r2SCAN meta-GGA predicts that tetragonal Sr2PdPt3Zn4 [P-4m2] has an absorption of a small sphere in water (400 to 700 nm) of 21 μm²/μm³ and an absorption of a small sphere in water (700 to 1350 nm) of 5.2 μm²/μm³. r2SCAN meta-GGA predicts that Fe3Ir [Fm-3m] has an absorption of a small sphere in water (400 to 700 nm) of 15 μm²/μm³ and an absorption of a small sphere in water (700 to 1350 nm) of 4.6 μm²/μm³. r2SCAN+rVV10 gives rhombohedral dicalcium nitride (Ca2N) [R-3m] an absorption of a small sphere in water (400 to 700 nm) of 9.4 μm²/μm³ and an absorption of a small sphere in water (700 to 1350 nm) of 18 μm²/μm³. r2SCAN meta-GGA gives orthorhombic SrCaGa4 [Imm2] an absorption of a small sphere in water (400 to 700 nm) of 9.4 μm²/μm³ and an absorption of a small sphere in water (700 to 1350 nm) of 3.5 μm²/μm³. r2SCAN meta-GGA predicts that tetragonal YPd9Ga2 [P4/mmm] has an absorption of a small sphere in water (400 to 700 nm) of 14 μm²/μm³ and an absorption of a small sphere in water (700 to 1350 nm) of 4.4 μm²/μm³. r2SCAN meta-GGA predicts that Zr3AgN [Pm-3m] has an absorption of a small sphere in water (400 to 700 nm) of 14 μm²/μm³ and an absorption of a small sphere in water (700 to 1350 nm) of 5.4 μm²/μm³. r2SCAN meta-GGA gives tetragonal LaMgCo2Ge2 [P4mm] an absorption of a small sphere in water (400 to 700 nm) of 15 μm²/μm³ and an absorption of a small sphere in water (700 to 1350 nm) of 6.9 μm²/μm³. r2SCAN meta-GGA gives Hf2ZrAl2 [P4/mbm] an absorption of a small sphere in water (400 to 700 nm) of 17 μm²/μm³ and an absorption of a small sphere in water (700 to 1350 nm) of 7.6 μm²/μm³. r2SCAN+rVV10 gives monoclinic Y6BTe5 [C2/m] an absorption of a small sphere in water (400 to 700 nm) of 11 μm²/μm³ and an absorption of a small sphere in water (700 to 1350 nm) of 12 μm²/μm³. r2SCAN meta-GGA predicts that hexagonal Zr6MoTe2 [P-62m] has an absorption of a small sphere in water (400 to 700 nm) of 13 μm²/μm³ and an absorption of a small sphere in water (700 to 1350 nm) of 4.5 μm²/μm³. r2SCAN meta-GGA gives Ta3MnB7 [Cmcm] an absorption of a small sphere in water (400 to 700 nm) of 14 μm²/μm³ and an absorption of a small sphere in water (700 to 1350 nm) of 3.6 μm²/μm³. r2SCAN meta-GGA predicts that tetragonal ScPd5B [P4/mmm] has an absorption of a small sphere in water (400 to 700 nm) of 9.7 μm²/μm³ and an absorption of a small sphere in water (700 to 1350 nm) of 4.9 μm²/μm³. r2SCAN meta-GGA gives Mn3ZnC [Pm-3m] an absorption of a small sphere in water (400 to 700 nm) of 16 μm²/μm³ and an absorption of a small sphere in water (700 to 1350 nm) of 6.0 μm²/μm³. r2SCAN meta-GGA gives orthorhombic La2Pt4In3 [Cmce] an absorption of a small sphere in water (400 to 700 nm) of 18 μm²/μm³ and an absorption of a small sphere in water (700 to 1350 nm) of 5.6 μm²/μm³. r2SCAN meta-GGA gives NbNiAl [I4mm] an absorption of a small sphere in water (400 to 700 nm) of 11 μm²/μm³ and an absorption of a small sphere in water (700 to 1350 nm) of 4.9 μm²/μm³. r2SCAN meta-GGA predicts that cubic LiNiZnGa [F-43m] has an absorption of a small sphere in water (400 to 700 nm) of 20 μm²/μm³ and an absorption of a small sphere in water (700 to 1350 nm) of 4.9 μm²/μm³. r2SCAN meta-GGA predicts that orthorhombic Ca2PtGe2Si [Fmmm] has an absorption of a small sphere in water (400 to 700 nm) of 12 μm²/μm³ and an absorption of a small sphere in water (700 to 1350 nm) of 8.5 μm²/μm³. r2SCAN meta-GGA predicts that α-zirconium [P63/mmc] has an absorption of a small sphere in water (400 to 700 nm) of 11 μm²/μm³ and an absorption of a small sphere in water (700 to 1350 nm) of 3.6 μm²/μm³. r2SCAN meta-GGA gives tetragonal TiMnIr2 [P4/mmm] an absorption of a small sphere in water (400 to 700 nm) of 7.4 μm²/μm³ and an absorption of a small sphere in water (700 to 1350 nm) of 3.1 μm²/μm³. r2SCAN meta-GGA gives orthorhombic Sc2PdCuIn4 [Amm2] an absorption of a small sphere in water (400 to 700 nm) of 13 μm²/μm³ and an absorption of a small sphere in water (700 to 1350 nm) of 4.5 μm²/μm³. r2SCAN meta-GGA predicts that Au6InAl [C2/m] has an absorption of a small sphere in water (400 to 700 nm) of 21 μm²/μm³ and an absorption of a small sphere in water (700 to 1350 nm) of 2.4 μm²/μm³. r2SCAN meta-GGA predicts that tetragonal Sc2Rh5AlB2 [P4/mbm] has an absorption of a small sphere in water (400 to 700 nm) of 13 μm²/μm³ and an absorption of a small sphere in water (700 to 1350 nm) of 5.5 μm²/μm³. r2SCAN+rVV10 predicts that tetragonal Ba2Ga [I4/mmm] has an absorption of a small sphere in water (400 to 700 nm) of 35 μm²/μm³ and an absorption of a small sphere in water (700 to 1350 nm) of 8.8 μm²/μm³. r2SCAN meta-GGA predicts that tetragonal Ce2MgNi2 [P4/mbm] has an absorption of a small sphere in water (400 to 700 nm) of 14 μm²/μm³ and an absorption of a small sphere in water (700 to 1350 nm) of 5.2 μm²/μm³. r2SCAN meta-GGA gives Sc4AuSiC2 [P-6m2] an absorption of a small sphere in water (400 to 700 nm) of 17 μm²/μm³ and an absorption of a small sphere in water (700 to 1350 nm) of 5.2 μm²/μm³. r2SCAN meta-GGA predicts that WTcIr2 [Cmcm] has an absorption of a small sphere in water (400 to 700 nm) of 5.9 μm²/μm³ and an absorption of a small sphere in water (700 to 1350 nm) of 4.2 μm²/μm³. r2SCAN meta-GGA predicts that orthorhombic YAg5Al7 [Imm2] has an absorption of a small sphere in water (400 to 700 nm) of 9.8 μm²/μm³ and an absorption of a small sphere in water (700 to 1350 nm) of 4.3 μm²/μm³. r2SCAN meta-GGA predicts that tetragonal WPt5Cu2 [I4/mmm] has an absorption of a small sphere in water (400 to 700 nm) of 9.2 μm²/μm³ and an absorption of a small sphere in water (700 to 1350 nm) of 2.9 μm²/μm³. r2SCAN meta-GGA gives NbNi4Ru [F-43m] an absorption of a small sphere in water (400 to 700 nm) of 8.9 μm²/μm³ and an absorption of a small sphere in water (700 to 1350 nm) of 3.3 μm²/μm³. r2SCAN meta-GGA gives Ba2Pt3 [Cmce] an absorption of a small sphere in water (400 to 700 nm) of 13 μm²/μm³ and an absorption of a small sphere in water (700 to 1350 nm) of 4.7 μm²/μm³. r2SCAN meta-GGA gives monoclinic MgGa5 [Cm] an absorption of a small sphere in water (400 to 700 nm) of 3.0 μm²/μm³ and an absorption of a small sphere in water (700 to 1350 nm) of 0.90 μm²/μm³. r2SCAN meta-GGA gives MgPd2Al [P4/mmm] an absorption of a small sphere in water (400 to 700 nm) of 37 μm²/μm³ and an absorption of a small sphere in water (700 to 1350 nm) of 1.8 μm²/μm³.